Calculated properties

Compound & System & Theory & Remark & Result \\
\hline
amorphous SiO2 with 4.1 OH per nm² & reaction O-[C3H9Si]* + Ni(dmap)2 → O-Ni(dmap)* + [C3H9Si]dmap (Ni(dmap)2 = bis(1-dimethylamino-2-propoxo)nickel) at a full inhibitor layer of (dimethylamino)trimethylsilane (bound by SiMe3(NMe2) + H* → SiC3H9* + C2H7N; 2.8 per nm²), 1.45 nm² cell, gas at 10 Pa & transition-state theory on ωB97M-V//r2SCAN+rVV10 & not checked against measurements; a higher saddle may lie on the way; crowded by its periodic images; one patch of a glass that a learned potential made; the slab has a lower form; with estimated vibrations & common logarithm of the net per-site reaction rate in s⁻¹ at 150 °C, competition from other reactions ignored -24.4; common logarithm of the net per-site reaction rate in s⁻¹ at 250 °C, competition from other reactions ignored -20.7; common logarithm of the net per-site reaction rate in s⁻¹ at 350 °C, competition from other reactions ignored -18.3 \\
H-passivated Ge(100)-2×1 with each dimer atom bonded to one H & reaction Ge-H* + MoCl5 → Ge-MoCl4* + HCl, cell footprint 1.28 nm², gas pressure set to 10 Pa & transition-state theory on r2SCAN+rVV10 & this method missed its lab check on sticking probabilities; an electron probably moves on adsorption & common logarithm of the net per-site reaction rate in s⁻¹ at 150 °C, competition from other reactions ignored 3.8; common logarithm of the net per-site reaction rate in s⁻¹ at 250 °C, competition from other reactions ignored 3.3; common logarithm of the net per-site reaction rate in s⁻¹ at 350 °C, competition from other reactions ignored 2.8; common logarithm of the net per-site reaction rate in s⁻¹ at 450 °C, competition from other reactions ignored 2.5 \\
amorphous HfO2 with 6.7 OH/nm² & reaction O-H* + HfCp(NMe2)3 → O-Hf(C5H5)(NMe2)2* + HNMe2 (HfCp(NMe2)3 = (cyclopentadienyl)tris(dimethylamido)hafnium) at a full inhibitor layer of acetic acid (bound by AcOH + OH* → C2H3O2* + H2O; 6.7 per nm²), less one molecule per cell,, cell footprint 1.19 nm², gas pressure set to 10 Pa & transition-state theory on rev-vdW-DF2//r2SCAN+rVV10 & not checked against measurements; a surface atom is drawn up, over an unknown barrier; from a constrained structure, not a true saddle; one patch of a glass that a learned potential made; other bonds change too; the inhibitors move aside, over an unknown barrier; the separated products may be too high; the top may be a constrained point on the way into the layer; with estimated vibrations & common logarithm of the net per-site reaction rate in s⁻¹ at 150 °C, competition from other reactions ignored -23.9; common logarithm of the net per-site reaction rate in s⁻¹ at 250 °C, competition from other reactions ignored -20.7; common logarithm of the net per-site reaction rate in s⁻¹ at 350 °C, competition from other reactions ignored -18.5 \\
Cu(111) (clean surface) & reaction [C5H7O2]* + Ru(PhEt)(Et-chd) → [C5H7O2]Ru(PhEt)* + Et-chd (Ru(PhEt)(Et-chd) = (1-ethyl-1,4-cyclohexadiene)(ethylbenzene)ruthenium) at a full inhibitor layer of acetylacetone (enol) (bound by Hacac → C5H7O2* + ½ H2; 2.7 per nm²), less one molecule per cell,, cell footprint 1.48 nm², gas pressure set to 10 Pa & transition-state theory on r2SCAN+rVV10 & not checked against measurements; from a constrained structure, not a true saddle; the constraint may raise the top; the true top may be higher; with estimated vibrations & common logarithm of the net per-site reaction rate in s⁻¹ at 150 °C, competition from other reactions ignored -7.3; common logarithm of the net per-site reaction rate in s⁻¹ at 250 °C, competition from other reactions ignored -5.8; common logarithm of the net per-site reaction rate in s⁻¹ at 350 °C, competition from other reactions ignored -4.7 \\
TiN(111) with a full monolayer of O at the next-layer N lattice sites and 1/3 ML H bonded to O & reaction O-H* + Ru(EtCp)2 → O-Ru(EtCp)* + EtCpH (Ru(EtCp)2 = bis(ethylcyclopentadienyl)ruthenium) at a full inhibitor layer of 3-hexyne (bound by hexyne + H* → C6H11*; 3.1 per nm²), less one molecule per cell,, cell footprint 1.62 nm², gas pressure set to 10 Pa & transition-state theory on rev-vdW-DF2//r2SCAN+rVV10 & not checked against measurements; a higher saddle may lie on the way; no saddle was found; the products lie above the transition state; with estimated vibrations & common logarithm of the net per-site reaction rate in s⁻¹ at 150 °C, competition from other reactions ignored -21.9; common logarithm of the net per-site reaction rate in s⁻¹ at 250 °C, competition from other reactions ignored -17.8; common logarithm of the net per-site reaction rate in s⁻¹ at 350 °C, competition from other reactions ignored -15.0 \\
bare cubic TaN(100), distorted & reaction MoO2Cl2 → MoO2Cl* + Cl* at a full inhibitor layer of aniline (bound by aniline → C6H6N* + ½ H2; 3.9 per nm²), 1.54 nm² cell, gas at 10 Pa & transition-state theory on r2SCAN+rVV10 & not checked against measurements; a surface atom is drawn up, over an unknown barrier; from a constrained structure, not a true saddle; its electronic state is in doubt; the adsorbed precursor is ionized, so this holds only at about one per cell; the ideal slab's distortion is peculiar to this cell; the product can fall back, so it assumes a further step that takes 1 s; the top may be a constrained point on the way into the layer; with estimated vibrations & common logarithm of the net per-site reaction rate in s⁻¹ at 250 °C, competition from other reactions ignored -3.3; common logarithm of the net per-site reaction rate in s⁻¹ at 400 °C, competition from other reactions ignored -5.3; common logarithm of the net per-site reaction rate in s⁻¹ at 550 °C, competition from other reactions ignored -7.0 \\
clean (111) face of CoSi2 exposing a Si-Co-Si triple layer & reaction Hf(NMe2)4 → C8H23HfN4* + H* (by C-H scission; Hf(NMe2)4 = tetrakis(dimethylamido)hafnium) at a full inhibitor layer of butanethiol (bound by BuSH → C4H9S* + H*; 3.6 per nm²), cell footprint 1.10 nm², gas pressure set to 10 Pa & transition-state theory on rev-vdW-DF2//r2SCAN+rVV10 & not checked against measurements; a product has no bond to the surface, and might desorb; assumes that the H is carried off; from a constrained structure, not a true saddle; with estimated vibrations & common logarithm of the net per-site reaction rate in s⁻¹ at 150 °C, competition from other reactions ignored -25.4; common logarithm of the net per-site reaction rate in s⁻¹ at 250 °C, competition from other reactions ignored -22.2; common logarithm of the net per-site reaction rate in s⁻¹ at 350 °C, competition from other reactions ignored -20.1 \\
(110) face of tungsten with a half monolayer of atomic oxygen adsorbed in threefold hollow positions (2×1 periodicity) & reaction C3H9Si* → CH3* + C2H6Si* at a full inhibitor layer of (dimethylamino)trimethylsilane (bound by SiMe3(NMe2) → SiC3H9* + C2H6N*; 1.2 per nm²), 1.70 nm² supercell & transition-state theory on r2SCAN+rVV10 & this method missed its lab check on layers' densities and losses; faster ways of decomposing weren't searched; the product can fall back, so it assumes a further step that takes 1 s; the products may lie far above their lowest places; with estimated vibrations & common logarithm of the net per-site reaction rate in s⁻¹ at 150 °C, competition from other reactions ignored -9.2; common logarithm of the net per-site reaction rate in s⁻¹ at 250 °C, competition from other reactions ignored -5.6; common logarithm of the net per-site reaction rate in s⁻¹ at 350 °C, competition from other reactions ignored -4.7; common logarithm of the net per-site reaction rate in s⁻¹ at 450 °C, competition from other reactions ignored -4.2 \\
hydroxylated (0001) surface of hexagonal La2O3 with 10.0 OH groups per nm² & reaction O-H* + HfCp(NMe2)3 → O-Hf(NMe2)3* + CpH (HfCp(NMe2)3 = (cyclopentadienyl)tris(dimethylamido)hafnium), cell footprint 1.20 nm², gas pressure set to 10 Pa & transition-state theory on r2SCAN+rVV10 & this method missed its lab check on sticking probabilities; a lower path may exist; includes a rearrangement of the surface; other bonds change too; the slab has a lower form; the surface has many forms, and lower ones may exist; with estimated vibrations & common logarithm of the net per-site reaction rate in s⁻¹ at 150 °C, competition from other reactions ignored 1.7; common logarithm of the net per-site reaction rate in s⁻¹ at 250 °C, competition from other reactions ignored 0.3; common logarithm of the net per-site reaction rate in s⁻¹ at 350 °C, competition from other reactions ignored -0.6; common logarithm of the net per-site reaction rate in s⁻¹ at 450 °C, competition from other reactions ignored -1.3 \\
amorphous Al2O3 with 7.2 OH/nm² & reaction O-H* + MoO2Cl2 → O-MoO2Cl* + HCl at a full inhibitor layer of octylphosphonic acid (bound by OctPO3H2 → OctPO3H2*; 4.5 per nm²), cell footprint 1.11 nm², gas pressure set to 10 Pa & transition-state theory on rev-vdW-DF2//r2SCAN+rVV10 & not checked against measurements; an unconfirmed saddle; one patch of a glass that a learned potential made; the reference layer relaxed to a lower form; the slab has a lower form; with estimated vibrations & common logarithm of the net per-site reaction rate in s⁻¹ at 250 °C, competition from other reactions ignored -21.5; common logarithm of the net per-site reaction rate in s⁻¹ at 400 °C, competition from other reactions ignored -16.7; common logarithm of the net per-site reaction rate in s⁻¹ at 550 °C, competition from other reactions ignored -13.6 \\
(0001) surface of wurtzite CoO bearing 5.7 bridging OH groups per square nanometre, representing cobalt native oxide & reaction HfCl4 → HfCl3* + Cl* at a full inhibitor layer of butylphosphonic acid (bound by BuPO3H2 → PC4H10O3* + H*; 2.8 per nm²), cell footprint 1.40 nm², gas pressure set to 10 Pa & transition-state theory on HSE06-D3(BJ)//r2SCAN+rVV10 & not checked against measurements; a higher saddle may lie on the way; from a constrained structure, not a true saddle; other bonds change too; the product can fall back, so it assumes a further step that takes 1 s; with estimated vibrations & common logarithm of the net per-site reaction rate in s⁻¹ at 150 °C, competition from other reactions ignored 2.7; common logarithm of the net per-site reaction rate in s⁻¹ at 250 °C, competition from other reactions ignored 2.5; common logarithm of the net per-site reaction rate in s⁻¹ at 350 °C, competition from other reactions ignored 1.1 \\
Si(100)-(2×1), with one NH2 and one H on each dimer, and every NH2 on the same side of the row & reaction Si-H* + RuO4 → Si-(RuO4·H)*, 1.18 nm² cell, gas at 10 Pa & transition-state theory on rev-vdW-DF2//r2SCAN+rVV10 & this method missed its lab check on sticking probabilities; a lower path may exist; a lower, reacted state exists; an electron probably moves on adsorption & common logarithm of the net per-site reaction rate in s⁻¹ at 150 °C, competition from other reactions ignored 4.3; common logarithm of the net per-site reaction rate in s⁻¹ at 250 °C, competition from other reactions ignored 4.3; common logarithm of the net per-site reaction rate in s⁻¹ at 350 °C, competition from other reactions ignored 4.2; common logarithm of the net per-site reaction rate in s⁻¹ at 450 °C, competition from other reactions ignored 4.1 \\
hydroxylated monoclinic ZrO2(-111), with 4.5 bridging OH per nm², carrying the product of Ru(dmbd)(CO)3 → Ru(dmbd)(CO)2* + CO & reaction Ru(dmbd)(CO)2* + H2 → Ru(dmbd)(CO)(H2)* + CO, cell footprint 1.33 nm², gas pressure set to 10 Pa & transition-state theory on HSE06-D3(BJ)//r2SCAN+rVV10 & not checked against measurements & common logarithm of the net per-site reaction rate in s⁻¹ at 150 °C, competition from other reactions ignored -17.0; common logarithm of the net per-site reaction rate in s⁻¹ at 250 °C, competition from other reactions ignored -13.0; common logarithm of the net per-site reaction rate in s⁻¹ at 350 °C, competition from other reactions ignored -10.3; common logarithm of the net per-site reaction rate in s⁻¹ at 450 °C, competition from other reactions ignored -8.3 \\
Cu2O(100) with 5.6 bridging OH per nm² (a model of copper's native oxide), carrying the product of O-H* + Mo(NMe2)4 → O-Mo(NMe2)3* + HNMe2 & reaction Mo(NMe2)3* + H2 → MoH(NMe2)2* + HNMe2, 1.43 nm² cell, gas at 10 Pa & transition-state theory on optB88-vdW//r2SCAN+rVV10 & not checked against measurements; a structure isn't fully relaxed; its electronic state is in doubt & common logarithm of the net per-site reaction rate in s⁻¹ at 150 °C, competition from other reactions ignored -10.9; common logarithm of the net per-site reaction rate in s⁻¹ at 250 °C, competition from other reactions ignored -8.5; common logarithm of the net per-site reaction rate in s⁻¹ at 350 °C, competition from other reactions ignored -6.8; common logarithm of the net per-site reaction rate in s⁻¹ at 450 °C, competition from other reactions ignored -5.6 \\
Ru(0001), with a quarter layer of O in hcp hollows (2×2) & reaction MoO2Cl2 → MoO2Cl* + Cl* at a full inhibitor layer of (dimethylamino)trimethylsilane (bound by SiMe3(NMe2) → SiC3H9* + C2H6N*; 1.1 per nm²), 1.76 nm² cell, gas at 10 Pa & transition-state theory on r2SCAN+rVV10 & not checked against measurements; an upper limit; with estimated vibrations & common logarithm of the net per-site reaction rate in s⁻¹ at 250 °C, competition from other reactions ignored 4.2; common logarithm of the net per-site reaction rate in s⁻¹ at 400 °C, competition from other reactions ignored 4.2; common logarithm of the net per-site reaction rate in s⁻¹ at 550 °C, competition from other reactions ignored 3.8 \\
Ir(111) (clean surface) & reaction [C5H14NSi]* + MoO2Cl2 → Cl* + [C5H14NSi]MoO2Cl* at a full inhibitor layer of (dimethylamino)trimethylsilane (bound by SiMe3(NMe2) → SiC5H14N* + ½ H2; 1.9 per nm²), cell footprint 1.59 nm², gas pressure set to 10 Pa & transition-state theory on optB88-vdW//r2SCAN+rVV10 & not checked against measurements; an unconfirmed saddle; the product can fall back, so it assumes a further step that takes 1 s; with estimated vibrations & common logarithm of the net per-site reaction rate in s⁻¹ at 250 °C, competition from other reactions ignored -13.4; common logarithm of the net per-site reaction rate in s⁻¹ at 400 °C, competition from other reactions ignored -13.4; common logarithm of the net per-site reaction rate in s⁻¹ at 550 °C, competition from other reactions ignored -13.4 \\
native oxide of molybdenum, modeled as amorphous MoO3 with 4.1 OH per nm² & reaction C4H10O3P* + H2 → BuPO3H2 + H* at a full inhibitor layer of butylphosphonic acid (bound by BuPO3H2 + OH* → PC4H10O3* + H2O; 3.4 per nm²), cell footprint 1.46 nm², gas pressure set to 10 Pa & transition-state theory on ωB97M-V//r2SCAN+rVV10 & r2SCAN+rVV10 missed its lab check on layers' densities and losses; an upper limit; from a constrained structure, not a true saddle; one patch of a glass that a learned potential made; the reference surface relaxed to a lower form; with estimated vibrations & common logarithm of the net per-site reaction rate in s⁻¹ at 150 °C, competition from other reactions ignored -17.4; common logarithm of the net per-site reaction rate in s⁻¹ at 250 °C, competition from other reactions ignored -13.4; common logarithm of the net per-site reaction rate in s⁻¹ at 350 °C, competition from other reactions ignored -10.6; common logarithm of the net per-site reaction rate in s⁻¹ at 450 °C, competition from other reactions ignored -8.5 \\
NH2/NH-terminated amorphous Si3N4 (4.3 NH2/nm², 4.3 NH/nm²) & reaction N-H* + HfCp(NMe2)3 → N-Hf(C5H5)(NMe2)2* + HNMe2 (HfCp(NMe2)3 = (cyclopentadienyl)tris(dimethylamido)hafnium) at a full inhibitor layer of octylphosphonic acid (bound by OctPO3H2 + NH2* → PC8H18O3* + NH3; 4.3 per nm²), cell footprint 1.16 nm², gas pressure set to 10 Pa & transition-state theory on rev-vdW-DF2//r2SCAN+rVV10 & not checked against measurements; from a constrained structure, not a true saddle; its edge-sharing tetrahedra may be unusually reactive; one patch of a glass that a learned potential made; other bonds change too; the final products' energy is unknown; the slab has a lower form; with estimated vibrations & common logarithm of the net per-site reaction rate in s⁻¹ at 150 °C, competition from other reactions ignored -174.8; common logarithm of the net per-site reaction rate in s⁻¹ at 250 °C, competition from other reactions ignored -142.2; common logarithm of the net per-site reaction rate in s⁻¹ at 350 °C, competition from other reactions ignored -120.1 \\